[hybrid DFT (HSE06)] CaMg₂Se₂S (space group No. 44) (remark: doubtful: it includes the strain energy of another functional's geometry): ΔH_mix relative to CaMg₂S₃ (Immm) and CaMg₂Se₃ (Immm) = 9.293 meV atom⁻¹